Simulation summary

PBEsol ΔSCF on r2SCAN+rVV10 geometries gives a Cl atom (bonded to Si, and to Zn of the surface) of intact adsorbed SiCl4 on clean amorphous InGaZnO4 (0.86 nm⁻² coverage) (remark: its lab check passed, but had no case like this; one small patch, and a learned potential made the glass; at best metastable, as a reacted form is lower) a Cl 2p3/2 binding energy (referenced to the vacuum level of the adsorbate-free surface, calibrated to one measured line) of 205.49 eV.